Computed values

Q: What does optB88-vdW//rev-vdW-DF2 give for the reaction H2* → 2 H* on Ru(0001) precovered with 1.3 (Cp) per nm² (1.59 nm² cell) (remark: the same calculation in rev-vdW-DF2 missed its lab check on clean surfaces' barriers; the clean surface's cell may differ in width)?
A: The ΔΔE_TS (covered − clean, each vs. gas phase) is 0.02 eV.

Q: What does transition-state theory on RPBE//r²SCAN+rVV10 give for the reaction O-SiMe3* + NH3 → O-H* + SiMe3(NH2) (inhibitor's displacement; following O-H* + SiMe3(NMe2) → O-SiMe3* + HNMe2; the grafted Si is bonded to one O of the surface) on SiO2(101) surface (α-cristobalite) bearing 4.9 OH/nm² as single silanols (1.63 nm² cell) (remark: not checked against measurements; a higher saddle may lie on the way)?
A: The log10 of the reaction rate per free site in s⁻¹ from the gas at 1 Torr and 100 °C is -21.0, the log10 of the reaction rate per free site in s⁻¹ from the gas at 1 Torr and 200 °C is -16.3, the log10 of the reaction rate per free site in s⁻¹ from the gas at 1 Torr and 300 °C is -13.2, the log10 of the reaction rate per free site in s⁻¹ from the gas at 1 Torr and 400 °C is -11.0, the log10 k (s⁻¹) for barrier crossing from the adsorbed state, 100 °C is -14.0 and the log10 k (s⁻¹) for barrier crossing from the adsorbed state, 200 °C is -8.6.

Task: estimate the r²SCAN result for In at the Σ5 symmetric tilt grain boundary with [001] tilt axis and (210) GB plane in bcc Mo (substituting for Mo 0.3 Å from the boundary plane, one solute atom per 0.89 nm²) (remark: this method missed its lab check).
Answer: segregation energy from substitutional solution in bulk molybdenum (negative when the solute is bound) -0.24 eV

Q: What does HSE06 on r²SCAN geometries give for an In atom (bonded to 5 O and 1 H; to 5 O without the defect; 2.16 Å from the defect) at interstitial H (charge -1; as H on metal; nearest metals Ga at 1.6 Å, In at 2.2 Å, Ga at 3.0 Å, Zn at 3.0 Å and Ga at 3.3 Å) in non-crystalline In–Ga–Zn oxide with [In]:[Ga]:[Zn] = 2:3:1 (remark: such values missed their lab check, which had only other elements; a learned potential made the glass; usually not the lowest form at this charge; includes a lasting rearrangement of the glass)?
A: The ¹¹⁵In C_Q is 203 MHz.

Q: What does ωB97X-D3(BJ) give for gaseous SnCl4(NCMe)⁺ (doublet, cation of: (acetonitrile)tetrachlorotin)?
A: The zero-point energy correction is 1.421 eV.

Q: What does RPBE//rev-vdW-DF2 give for the reaction AlH3(N(CH3)3)* → AlH2(N(CH3)3)* + H* on Al-terminated θ-CuAl2(001) precovered with 2.2 acac per nm² (1.83 nm² cell, acac: acetylacetonate) (remark: the surface itself rearranges; the layer rearranges into a higher form than its reference, and a lower one may exist; the layer has a lower arrangement that the search missed; the barrier may be too high, as the path starts above the reactants' lowest state; the reactant is unbound in this method, so this means little)?
A: The intrinsic activation energy of the surface step, from the adsorbed reactant is 0.64 eV.

Task: estimate the PW6B95-D3(BJ)//ωB97X-D3(BJ) result for the gas-phase ligand exchange HfCl4 + Si2H6 → HfHCl3 + SiH3SiH2Cl (remark: not checked against measurements; the saddle lies below the separated products).
Answer: enthalpy of activation at 298 K (singlet pathway, from separated reactants) 99.2 kJ mol⁻¹

Q: What does scalar-relativistic CCSD(T) give for an isolated pair of neutral Cr and Br atoms (lowest electronic state found, relative to the separate atoms) (remark: not checked against measurements; less sure, as one determinant describes the pair poorly)?
A: The pair potential V(r) at r = 1.1 Å is 74.02 eV.

Task: estimate the ωB97M(2)//PBE0-D3(BJ) result for the gas-phase reaction ZnH(iPr) → ZnH2 + propene (remark: not checked against measurements).
Answer: enthalpy of activation at 298 K (one step) 185.8 kJ mol⁻¹

Q: What does RPBE//rev-vdW-DF2 give for the reaction CH3CH2C* → CH3CHC* + H* on Co/Si-terminated CoSi(100) (remark: not checked against measurements)?
A: The reaction energy with each species adsorbed separately is 0.26 eV.

Q: What does r²SCAN give for an O atom (bonded to 1 In, 1 Ga and 2 Zn; 3.55 Å from the defect) at an O vacancy holding one H (charge +1; as H on metal; the missing O was bonded to 1 In and 3 Ga; nearest metals Ga at 2.0 Å, Ga at 2.3 Å, Ga at 2.4 Å, In at 2.5 Å and Ga at 3.7 Å) in amorphous InGaZnO4 (remark: not checked against measurements; a learned potential made the glass; without the cell's charged background, about 0.2 eV higher per unit of positive charge; with the core hole its sign may differ)?
A: The initial-state O 1s binding energy relative to the average for oxygen in the defect-free film is -0.19 eV and the initial-state contribution to the O 1s binding energy shift, referenced to the same atom with no defect present is 0.05 eV.

Task: estimate the CCSD(T)//ωB97X-D3(BJ) result for the gas-phase abstraction CuCl + SiH3 → Cu + SiH3Cl (remark: the same calculation in ωB97M-V missed its lab check on transition metals' reaction enthalpies).
Answer: molar reaction enthalpy ΔrH at T = 298 K -84.3 kJ mol⁻¹

Q: What does RPBE give for Al self-diffusion along the coincidence interface of Al(111) with Al2-terminated α-Al2O3(0001) (matched at 3:1 surface cells, rotated by 30°, Al2O3 strained by 2.8% and 2.8%) (remark: the same calculation in r2SCAN missed its lab check; an idealized interface; the interface's composition is only metastable; a lower structure of the clean boundary exists)?
A: The aluminum vacancy migration barrier in the [-101] direction is 0.43 eV, the aluminum vacancy migration barrier in the [1-21] direction is 0.43 eV, the energy barrier for migration of aluminum self-interstitials parallel to [-101] is 0.20 eV and the energy barrier for migration of aluminum self-interstitials parallel to [1-21] is 0.20 eV.

Task: estimate the r²SCAN+rVV10 result for one Na atom on a substrate-free 1T-PtS2 single layer with an isolated S vacancy in the upper atomic plane of S (where it lands from above, in a periodic sheet of 47 atoms).
Answer: energy of the highest occupied state referenced to the atom-side vacuum level -4.90 eV and LUMO energy referenced to vacuum at the atom-bearing face -4.45 eV

Task: estimate the LAK on r²SCAN geometries result for an O atom (bonded to 1 In and 3 Zn; 2.77 Å from the defect) at an O vacancy holding one H (charge -1; as H on metal; the missing O was bonded to 2 In and 2 Zn; nearest metals Zn at 1.8 Å, In at 2.0 Å, In at 2.3 Å, Zn at 2.4 Å and Zn at 3.3 Å) in amorphous ternary oxide containing indium and zinc in a mole ratio of 1 to 3 (remark: such values missed their lab check; a learned potential made the glass; it may ionize in a larger cell; metals trap two of the electrons, and in HSE06 such forms are almost never as stable as charge +1).
Answer: C_Q(¹⁷O) 3.61 MHz

Task: estimate the harmonic transition-state theory on r²SCAN+rVV10//rev-vdW-DF2 result for the reaction ScCp2* + H* → Sc(Cp)* + CpH* on Al/Sc-terminated Al3Sc(111) (remark: the same calculation in rev-vdW-DF2 missed its lab check on barriers; only an estimate, as no saddle converged).
Answer: log10 of the forward rate coefficient in s⁻¹ per surface site at 200 °C, for unit coverages of the reactants -2.9, log10 of the forward rate coefficient in s⁻¹ per surface site at 300 °C, for unit coverages of the reactants -0.2, log10 of the forward rate coefficient in s⁻¹ per surface site at 400 °C, for unit coverages of the reactants 1.8 and log10 of the site-normalized backward rate constant in s⁻¹ at unit coverages, 300 °C 7.8